Calculated properties

RPBE ΔSCF on r2SCAN+rVV10 geometries predicts that a Ga atom (bonded to 3 C) of intact adsorbed GaMe3 on bare Ir(111) (coverage 0.98 per nm²) (remark: its lab check passed, but had no case like this; its calibration, in a metal, may not carry over; at best metastable, as a reacted form is lower; a charge-transfer final state, so the main line may lie higher) has a core-level Ga 2p3/2 binding energy (from the Fermi level, calibrated to one measured line) of 1117.06 eV.
r2SCAN ΔSCF on r2SCAN+rVV10 geometries gives a Ga atom (in GaHO; bonded to O, and to 4 O of the surface) of the adsorbed product of the step (O)2GaEt* + H2O → (O)2Ga(OH)* + C2H6 (earlier: GaEt3 binds at O-H and loses Et as C2H6, then the grafted group loses Et as C2H6 to another O-H) on hydroxylated β-Ga₂O₃(010) surface with 5.8 terminal and 5.8 bridging OH groups per nm² (adsorbate coverage of 0.73 per nm²) (remark: its lab check passed, but had no case like this; its calibration, in a metal, may not carry over; the product may have lower forms) a core-level Ga 2p3/2 binding energy (from the vacuum level of the adsorbate-free surface, calibrated to one measured line) of 1122.44 eV.
HSE06 ΔSCF on r2SCAN+rVV10 geometries predicts that a surface Ga atom (bonded to 4 O, and to N of the adsorbate; 0.8 Å below the adsorbate-free surface's top heavy atom; one of 2 alike) beside intact adsorbed ZrCp(NMe2)3 on non-crystalline InGaZnO₄ carrying 6.9 OH per nm² of surface (adsorbate coverage of 0.86 per nm²) (remark: its lab check passed, but had no case like this; one small patch, and a learned potential made the glass; the surface is metastable, as it has a lower form; its calibration, in a metal, may not carry over; at best metastable, as a reacted form is lower) has a core-level Ga 2p3/2 binding energy (from the vacuum level of the adsorbate-free surface, calibrated to one measured line) of 1122.09 eV.
PBEsol ΔSCF on r2SCAN+rVV10 geometries predicts that a Ga atom (in CH3Ga; bonded to C, and to 3 Ru of the surface) of reacted GaMe3 (split into CH3Ga (on Ru) and 2 × CH3 (on Ru)) on Ru(0001), with a quarter layer of O in hcp hollows (2×2) (coverage 0.99 per nm²) (remark: its lab check passed, but had no case like this; its calibration, in a metal, may not carry over; other products may be lower) has a core-level Ga 2p3/2 binding energy (from the Fermi level, calibrated to one measured line) of 1116.20 eV.
HSE06 ΔSCF on r2SCAN+rVV10 geometries gives a surface Ga atom (bonded to 3 As, and to S of the adsorbate; 0.4 Å below the adsorbate-free surface's top heavy atom) beside intact adsorbed EtSH on clean GaAs(110) (adsorbate coverage of 0.74 per nm²) (remark: its lab check passed, but had no case like this; its calibration, in a metal, may not carry over) a core-level Ga 2p3/2 binding energy (from the vacuum level of the adsorbate-free surface, calibrated to one measured line) of 1121.94 eV.
r2SCAN ΔSCF on r2SCAN+rVV10 geometries gives a Ga atom (in C2H6Ga; bonded to 2 C, and to Si of the surface) of reacted GaMe3 (split into C2H6Ga (on Si) and CH3 (on Si)) on Si(100)-(2×1), with one F on each dimer atom (coverage 0.85 per nm²) (remark: its lab check passed, but had no case like this; its calibration, in a metal, may not carry over; other products may be lower) a core-level Ga 2p3/2 binding energy (from the vacuum level of the adsorbate-free surface, calibrated to one measured line) of 1122.83 eV.
r2SCAN ΔSCF on r2SCAN+rVV10 geometries predicts that a surface Ga atom (bonded to 3 N and Cl; 2.1 Å below the surface's top heavy atom; one of 12 alike) of GaN(0001) with 0.75 Cl per top-layer Ga atom (remark: its lab check passed, but had no case like this; the slab has an unscreened polarization field; its calibration, in a metal, may not carry over) has a core-level Ga 2p3/2 binding energy (from the vacuum level, calibrated to one measured line) of 1123.91 eV.
RPBE ΔSCF on r2SCAN+rVV10 geometries predicts that a Ga atom (in C4H10Ga; bonded to 2 C, and to 2 O of the surface) of reacted GaEt3 (split into C4H10Ga (on O) and C2H5 (on Mo)) on Mo(110)-(2×1)-O (θ = 1/2, 3-fold hollow sites) (adsorbate coverage of 0.89 per nm²) (remark: its lab check passed, but had no case like this; its calibration, in a metal, may not carry over; other products may be lower) has a core-level Ga 2p3/2 binding energy (from the Fermi level, calibrated to one measured line) of 1117.25 eV.
r2SCAN ΔSCF on r2SCAN+rVV10 geometries predicts that a Ga atom (in C6H19GaHfN3O2; bonded to 2 O, and to 2 O of the surface) of the adsorbed product of the step Ga-O-H* + Hf(NMe2)4 → Ga-O-Hf(NMe2)3* + HNMe2 (earlier: GaMe3 binds at O-H and loses Me as CH4, then H2O replaces the grafted group's Me with OH, releasing CH4 (twice)) on α-cristobalite SiO₂(101) slab with single (Q3) silanols at a coverage of 4.9 nm⁻² (adsorbate coverage of 0.61 per nm²) (remark: its lab check passed, but had no case like this; its calibration, in a metal, may not carry over; the product may have lower forms) has a core-level Ga 2p3/2 binding energy (from the vacuum level of the adsorbate-free surface, calibrated to one measured line) of 1123.73 eV.